Simulation summary

According to r²SCAN on r²SCAN+rVV10 geometries, a C atom (bonded to 3 H and C; one of 2 alike) of intact adsorbed AlMe2(OiPr) on O-precovered Ru(0001) (0.25 ML, hcp sites, 2×2) (coverage 0.99 × 10¹⁴ cm⁻²) has a Bader atomic charge q(C) in the electronic ground state of 0.04 e, a Bader charge of C with the core hole (hole charge included) of -1.08 e and an adsorbate's uptake of Bader electrons in response to core ionisation (overstates the charge transfer) of 0.29.
According to r²SCAN on r²SCAN+rVV10 geometries, a C atom (in C8H8O2Ru; bonded to 2 H and 2 C; one of 2 alike) of reacted tricarbonyl(1,3-cyclohexadiene)ruthenium (split into C8H8O2Ru (on Mo and O) and CO (on Mo)) on p(2×1)-O/Mo(110) (0.5 ML, threefold hollow) (coverage 0.89 × 10¹⁴ cm⁻²) (remark: other products may be lower) has a Bader atomic charge q(C) in the electronic ground state of 0.03 e, a Bader charge of C with the core hole (hole charge included) of -1.06 e, an adsorbate's uptake of Bader electrons in response to core ionisation (overstates the charge transfer) of 0.69 and a peak-to-peak variation of the initial-state carbon 1s shift among like atoms of 0.08 eV.
At the r²SCAN on r²SCAN+rVV10 geometries level, a C atom (in C3H6O; bonded to 3 H and C; C-C 1.52 Å) of reacted acetone (inserted into a surface Si-O bond) on amorphous SiO$_2$ with 4.1 OH groups/nm² (coverage 0.69 × 10¹⁴ cm⁻²) (remark: one small patch, and a learned potential made the glass; the surface is metastable, as it has a lower form; other products may be lower) shows a Bader atomic charge q(C) in the electronic ground state of 0.05 e, a Bader charge of C with the core hole (hole charge included) of -1.09 e and an adsorbate's uptake of Bader electrons in response to core ionisation (overstates the charge transfer) of 0.17.
According to r²SCAN on r²SCAN+rVV10 geometries, a C atom (bonded to 3 H and Si; one of 3 alike) of intact adsorbed SiMe3(NMe2) on amorphous HfO$_2$ with 6.7 OH groups/nm² (coverage 0.84 × 10¹⁴ cm⁻²) (remark: one small patch, and a learned potential made the glass) has a Bader atomic charge q(C) in the electronic ground state of -0.68 e, a Bader charge of C with the core hole (hole charge included) of -1.38 e, an adsorbate's uptake of Bader electrons in response to core ionisation (overstates the charge transfer) of 0.08 and a peak-to-peak variation of the initial-state carbon 1s shift among like atoms of 0.31 eV.